Calculated properties

With MACE-MPA-0 (machine-learned potential), we obtain for Ga₃AsSb₂ [I-4m2] (+4.5% equibiaxial strain in (001)) an atomic volume of 28.8 Å³/atom.
Calculations on NbReS₄ [P-6m2] (pressure: 6 GPa) with r2SCAN+rVV10 yield a lattice constant a of 3.224 Å, a unit-cell edge length c of 11.34 Å, a mass density of 6.627 g/cm³, a mean nearest-neighbor separation of 2.410 Å and a ⟨dNN⟩ (Nb site, 6-fold coordination) of 2.440 Å.
Calculations on YScN₂ [P4/mmm] with PBE (remark: doubtful: the gap is so narrow that the bands may be crossed or inverted) yield a calculated lowest direct band-gap energy E_dir of 0.079 eV.
Calculations on Mg5HgS3Te3 [P3m1] with r2SCAN yield an atomic volume of 28.4 Å³/atom.
With PBEsol, we obtain for bcc Fe [Im-3m] a lattice constant a of 2.788 Å, a mass density of 8.559 g/cm³ and a mean nearest-neighbor separation of 2.414 Å. Experiment gives it a = 2.86 Å and a density of 7897 kg/m³ (293 K, pure).
Calculations on Fe₂Co₂PtNi₃ [P4mm] with PBEsol yield a magnetic moment per atom of 1.40 Bohr magnetons per atom.
With GLLB-SC, we obtain for KAlSiO₄ [P31c] (-1% equibiaxial strain in (0001)) (remark: doubtful) a reciprocal of the direction-averaged inverse hole effective mass of 2.140 m₀.
With Stillinger-Weber (force field), we obtain for a 2D slab of WTe₂ (-1.6% in-plane uniaxial strain perpendicular to the shortest lattice vector) (remark: without LO-TO splitting) a highest optical phonon frequency at Γ of 264 cm-1.
Calculations on AgTaO₃ [R-3c] with PBEsol yield a calculated band-gap energy of 1.71 eV.
With MACE-MPA-0 (machine-learned potential), we obtain for Li₂TaNbO₆ [R-3] (uniaxial strain ε = -0.5% along [11-20]) a strain energy of 0.190 meV/atom and a σ_uniaxial (tensile > 0) of -1.101 GPa.
Calculations on α-Ta (pressure: 2 GPa) with PBE yield a lattice constant a of 3.310 Å, a mass density of 16.57 g/cm³ and a mean nearest-neighbor separation of 2.867 Å. Experiment gives Ta (Im-3m) at ambient pressure a density of 16.6 g/cm³ (bulk). Experiment gives Ta (bcc, Im-3m) at ambient pressure a = 3.296 Å.
With PBE, we obtain for Al₄Cr₃C₆ [R-3m] (lattice fixed to that of Al₄Ta₃C₆) a calculated band-gap energy of 0.00 eV.